rev-vdW-DF2 predicts that the reaction SiBr* → Br* + Si* on Si/Ti-terminated C54-TiSi2(131) (axes a < b < c) (remark: this method missed its lab check) has a forward activation barrier from the adsorbed reactant of 0.14 eV.

rev-vdW-DF2 predicts that CH₃N(C)CH₂CH(ads) → CH₃N(C)CH₂C(ads) + H(ads) on CoAl(110) with mixed Al/Co termination (remark: this method missed its lab check; the program warned about an electronic state) has a forward activation barrier from the adsorbed reactant of 0.09 eV.

optB88-vdW//rev-vdW-DF2 gives the reaction Mo(CH2CHCH2)Cp(CO)2* → Mo(CH2CHCH2)Cp(CO)* + CO* on Mo(110) precovered with 2.9 CH2CHCH2 per nm² (supercell area of 1.75 nm²) (remark: the same calculation in rev-vdW-DF2 missed its lab check on clean surfaces' barriers; the layer rearranges into a higher form than its reference, and a lower one may exist; an adsorbed state may be short-lived; the search may have missed a lower arrangement of the layer; only an estimate, as no saddle converged) a forward activation barrier from the adsorbed reactant of 0.51 eV.

optB88-vdW//rev-vdW-DF2 gives the surface reaction C₂H₆* → C₂H₅* + H* on the Si-terminated IrSi(011) surface (axes b < a < c) (remark: the same calculation in rev-vdW-DF2 missed its lab check) a forward activation barrier from the adsorbed reactant of 1.15 eV and an E_TS − E(gas-phase reactant) of 0.84 eV.

r2SCAN+rVV10//rev-vdW-DF2 gives the reaction WO(Cp)* → W(Cp)* + O* on W(110) (remark: the same calculation in rev-vdW-DF2 missed its lab check; the barrier may be too low, as DFT didn't follow the whole path) a forward activation barrier from the adsorbed reactant of 0.79 eV.

r2SCAN+rVV10//rev-vdW-DF2 predicts that the reaction Al(N(CH3)2)(Cp)* → Al(N(CH3)2)* + (Cp)* on Al-terminated θ-CuAl2(001) (remark: the same calculation in rev-vdW-DF2 missed its lab check) has a forward activation barrier from the adsorbed reactant of 0.62 eV.

rev-vdW-DF2 gives the reaction HCl* → Cl* + H* on Rh(111) precovered with 4.0 Cl per nm² (1.01 nm² cell) (remark: this method missed its lab check on clean surfaces' barriers; an adsorbed state may be short-lived; the saddle is mainly another motion than the bond's breaking) a forward activation barrier from the adsorbed reactant of 0.02 eV.

optB88-vdW//rev-vdW-DF2 predicts that CHNH(ads) → HCN(ads) + H(ads) on Ti₅Si₃(0001) with mixed Si/Ti termination (remark: the same calculation in rev-vdW-DF2 missed its lab check; the program warned about an electronic state) has a forward activation barrier from the adsorbed reactant of 0.80 eV.

rev-vdW-DF2 predicts that the dissociation of adsorbed CH₃C(O)O into adsorbed CH₃CO and O on Ir(211) (remark: this method missed its lab check) has a forward activation barrier from the adsorbed reactant of 1.27 eV.

optB88-vdW//rev-vdW-DF2 predicts that SiH₃SiH₂SiH₂(ads) → SiH₂SiH₂(ads) + SiH₃(ads) on hexagonal MoSi₂(101̄1) (Si termination) (remark: the same calculation in rev-vdW-DF2 missed its lab check; a bond is so stretched that an adsorbate may be little more than its pieces; only an estimate, as no saddle converged; further bonds break past the saddle) has a forward activation barrier from the adsorbed reactant of 0.82 eV.

optB88-vdW//rev-vdW-DF2 predicts that the reaction SiF4* → SiF3* + F* on Ni-terminated δ-Ni2Si(100) (axes b < a < c) (remark: the same calculation in rev-vdW-DF2 missed its lab check) has a forward activation barrier from the adsorbed reactant of 0.93 eV and an E_TS − E(gas-phase reactant) of 0.59 eV.

RPBE//rev-vdW-DF2 predicts that the dissociation of adsorbed CH₃CHO into adsorbed CH₃CO and H on Cu(111) (remark: the reactant is unbound in this method, so this means little) has a forward activation barrier from the adsorbed reactant of 1.12 eV.

rev-vdW-DF2 gives C6* chain scission to 2 CCC* over Al-terminated RuAl(100) (chain-C6: a chain of bare carbon atoms) (remark: this method missed its lab check) a forward activation barrier from the adsorbed reactant of 1.73 eV.

optB88-vdW//rev-vdW-DF2 gives loss of one O atom from adsorbed HCO to the surface, forming CH* and O*, on Al-terminated Al₃Ta(110) (remark: the same calculation in rev-vdW-DF2 missed its lab check) a forward activation barrier from the adsorbed reactant of 0.04 eV.

rev-vdW-DF2 gives *Al(N(CH₃)₂)3I → *Al(N(CH₃)₂)3 + *I on Al₃Sc(111) (Al/Sc termination) (remark: this method missed its lab check) a forward activation barrier from the adsorbed reactant of 0.35 eV.

r2SCAN+rVV10//rev-vdW-DF2 predicts that the reaction TaNBr4* → TaNBr3* + Br* on N-terminated ε-TaN(10-11) (remark: the same calculation in rev-vdW-DF2 missed its lab check) has a forward activation barrier from the adsorbed reactant of 0.17 eV.

rev-vdW-DF2 gives the transfer of one O atom from adsorbed cyclo[CH(O)CHCHCHCHCH] to the Ru(101̄1) surface to leave adsorbed C₆H₆ (remark: this method missed its lab check) a forward activation barrier from the adsorbed reactant of 0.46 eV.

r2SCAN+rVV10//rev-vdW-DF2 gives the surface reaction CCN_ads → CN_ads + C_ads at the Ni/Si-terminated (111) surface of NiSi (remark: the same calculation in rev-vdW-DF2 missed its lab check) a forward activation barrier from the adsorbed reactant of 2.31 eV.

RPBE//rev-vdW-DF2 predicts that the surface reaction Al(N(CH₃)₂)F₂(ads) → Al(N(CH₃)₂)F(ads) + F(ads) on NiAl(110) with Al/Ni termination has a forward activation barrier from the adsorbed reactant of 0.65 eV and an E_TS − E(gas-phase reactant) of -0.49 eV.

optB88-vdW//rev-vdW-DF2 predicts that the reaction Ru(EtCp)2* → Ru(EtCp)* + (EtCp)* on Ru/Si-terminated CsCl-type RuSi(110) (remark: the same calculation in rev-vdW-DF2 missed its lab check; the saddle is mainly another motion than the bond's breaking) has a forward activation barrier from the adsorbed reactant of 2.06 eV and an E_TS − E(gas-phase reactant) of 1.04 eV.

optB88-vdW//rev-vdW-DF2 gives cyclo[CH(O)CHCHCHCH]* → C5H5* + O* on the Co(0001) surface (remark: the same calculation in rev-vdW-DF2 missed its lab check) a forward activation barrier from the adsorbed reactant of 0.34 eV.

r2SCAN+rVV10//rev-vdW-DF2 gives the reaction Ti(NH2)F2* → Ti(NH)F2* + H* on N/Ti-terminated TiN(100) (remark: the same calculation in rev-vdW-DF2 missed its lab check) a forward activation barrier from the adsorbed reactant of 1.06 eV.

RPBE//rev-vdW-DF2 predicts that AlH(CH₃)₂Cl(ads) → AlH(CH₃)₂(ads) + Cl(ads) on IrAl(110) with mixed Al/Ir termination (remark: a bond is so stretched that an adsorbate may be little more than its pieces) has a forward activation barrier from the adsorbed reactant of 0.39 eV.

RPBE//rev-vdW-DF2 predicts that the reaction CH2NC* → CH2* + CN* on Mo/N-terminated β-Mo2N(001) (remark: the program warned about an electronic state) has a forward activation barrier from the adsorbed reactant of 1.14 eV.

rev-vdW-DF2 predicts that the reaction ZrCl3* → ZrCl2* + Cl* on Si-terminated ZrSi2(021) (axes c < a < b) (remark: this method missed its lab check) has a forward activation barrier from the adsorbed reactant of 0.90 eV.

optB88-vdW//rev-vdW-DF2 predicts that the reaction Al(N(CH3)2)2F* → Al(N(CH3)2)F* + N(CH3)2* on Al-terminated Al3Ti(110) (remark: the same calculation in rev-vdW-DF2 missed its lab check) has a forward activation barrier from the adsorbed reactant of 0.91 eV and an E_TS − E(gas-phase reactant) of -1.94 eV.

r2SCAN+rVV10//rev-vdW-DF2 gives the reaction Co(acac)2* → Co(CH3C(O)CHC(CH2)O)(acac)* + H* on Si-terminated CoSi2(111) (acac: acetylacetonate) (remark: the same calculation in rev-vdW-DF2 missed its lab check; may be bound too weakly, as this method favours another spin) a forward activation barrier from the adsorbed reactant of 0.68 eV and an E_TS − E(gas-phase reactant) of -1.49 eV.

optB88-vdW//rev-vdW-DF2 predicts that CHNH₂(ads) → NH₂(ads) + CH(ads) on mixed-terminated (Al/Rh) RhAl(110) (remark: the same calculation in rev-vdW-DF2 missed its lab check) has a forward activation barrier from the adsorbed reactant of 0.97 eV.